Calculated properties

YScPt4Al2 (P-6m2), Ge substituting for Al, 1 in 8; r²SCAN; density of states within about 0.4 eV of the Fermi level: 0.470 states/eV per atom
Mo13 Nb3 (Amm2), Re_Mo defect (site 6 of 7), 1 in 26; r²SCAN+rVV10; density of states within about 0.4 eV of the Fermi level: 0.519 states/eV per atom
PdPtSn (P-62m), Ni substituting for Pt, 1 in 9; r²SCAN; density of states within about 0.4 eV of the Fermi level: 0.280 states/eV per atom
C3 Si2 W1 (P3m1); HSE; density of states within about 0.4 eV of the Fermi level: 0.209 states/eV per atom
Ir5 P2 Sc2 (P4/mmm), Ag_Ir defect (14-fold site), 1 in 20; HSE; density of states within about 0.4 eV of the Fermi level: 0.201 states/eV per atom
La3PtSi3 (P-1), neutral Kr interstitial, 28-atom cell; r²SCAN; density of states within about 0.4 eV of the Fermi level: 0.548 states/eV per atom
L12 TiPt3 (Pm-3m), Si substituting for Pt, 1 in 24; HSE (remark: doubtful); density of states within about 0.4 eV of the Fermi level: 0.575 states/eV per atom
Ni3N (P6322), Zn substituting for Ni, 1 in 18; BEEF-vdW; density of states within about 0.4 eV of the Fermi level: 0.580 states/eV per atom
BaPdSn (P213); OFR2; density of states within about 0.4 eV of the Fermi level: 0.386 states/eV per atom
Al8 Fe4 La1 (I4/mmm); GGA-PBEsol; density of states within about 0.4 eV of the Fermi level: 0.630 states/eV per atom; spin polarisation near the Fermi level: -31.76 %; largest spin moment on one atom: 1.513 μB
Co3 Mo1 Ti4 (P4/mmm), Sc_Ti defect (next to 4 Co, 4 Mo and 6 Ti), 1 in 16; GGA-PBEsol; density of states within about 0.4 eV of the Fermi level: 0.999 states/eV per atom
SrNi2Al9 (P6/mmm), Pd substituting for Ni, 1 in 12; r²SCAN; density of states within about 0.4 eV of the Fermi level: 0.325 states/eV per atom
Ge4 Ni2 Pd1 (R-3m), Cu_Ni defect, 1 in 8; r²SCAN+SOC; density of states within about 0.4 eV of the Fermi level: 0.337 states/eV per atom
C2 Sc2 Ta1 (C2/c); HSEsol; density of states within about 0.4 eV of the Fermi level: 0.286 states/eV per atom
Ta2 W3 (P4/mmm); OFR2; density of states within about 0.4 eV of the Fermi level: 0.603 states/eV per atom
TaNb2WCo8 (P3m1), Hf substituting for Nb (next to 12 Co, 1 Nb and 3 W), 1 in 6; HISS; density of states within about 0.4 eV of the Fermi level: 0.693 states/eV per atom
cubic BaMoO3, K_Ba defect, 12.5% K; optB88-vdW (remark: doubtful); density of states within about 0.4 eV of the Fermi level: 0.370 states/eV per atom
La2Rh4InSn3 (P-4m2); rev-vdW-DF2; density of states within about 0.4 eV of the Fermi level: 0.730 states/eV per atom
CaVB4 (P6/mmm), neutral B vacancy, 24-atom cell; r²SCAN; density of states within about 0.4 eV of the Fermi level: 0.348 states/eV per atom
Rh1 Ru5 (R32), neutral V_Rh defect, 24-atom cell; GGA-PBEsol; density of states within about 0.4 eV of the Fermi level: 0.941 states/eV per atom
Ir1 La2 O2 P2 Rh1 (P-4m2); DFT-LDA; density of states within about 0.4 eV of the Fermi level: 0.458 states/eV per atom
Ni1 Pd1 Sb1 (F-43m), Ge_Sb defect, 1 in 8; optB86b-vdW; density of states within about 0.4 eV of the Fermi level: 0.681 states/eV per atom
Ni1 Rh4 (I4/m); r²SCAN; density of states within about 0.4 eV of the Fermi level: 1.472 states/eV per atom
PdNi7 (P4/mmm), Au substituting for Pd, 11.1% Au; r²SCAN; density of states within about 0.4 eV of the Fermi level: 1.189 states/eV per atom; spin polarisation near the Fermi level: -74.46 %; net spin moment of the cell: 48.85 μB; largest spin moment on one atom: 0.824 μB
Ag5Cu4 (C2/m), Mg substituting for Ag (site 2 of 3), 1 in 20; r²SCAN+rVV10; density of states within about 0.4 eV of the Fermi level: 0.285 states/eV per atom
O6 Ta2 Ti1 (C2/m), N_O defect (site 4 of 5), 8.33% N; r²SCAN; density of states within about 0.4 eV of the Fermi level: 0.288 states/eV per atom; spin polarisation near the Fermi level: 45.24 %; net spin moment of the cell: 2.922 μB; largest spin moment on one atom: 0.807 μB
B7 N5 P2 (R3m), Si_B defect (site 5 of 7), 14.3% Si; r²SCAN; density of states within about 0.4 eV of the Fermi level: 0.091 states/eV per atom
Mo2 Nb5 Ti5 (C2/m), neutral Ti_Nb defect (next to 4 Nb and 10 Ti), 36-atom cell; OFR2; density of states within about 0.4 eV of the Fermi level: 1.455 states/eV per atom
ordered Zr0.5Ti0.5Te2 (P2/m), Sb_Zr defect, 1 in 4; r²SCAN+rVV10; density of states within about 0.4 eV of the Fermi level: 0.310 states/eV per atom
Cr3 Mo3 P4 Zr1 (P-6m2); r²SCAN; density of states within about 0.4 eV of the Fermi level: 0.575 states/eV per atom; spin polarisation near the Fermi level: 4.18 %; largest spin moment on one atom: 2.914 μB
Cu1 Ga1 Mg3 Y3 Zn1 (P3), neutral C_i defect, 27-atom cell; HISS; density of states within about 0.4 eV of the Fermi level: 0.528 states/eV per atom
Mo3 Nb1 (Fm-3m); vdW-DF3-opt2; density of states within about 0.4 eV of the Fermi level: 0.540 states/eV per atom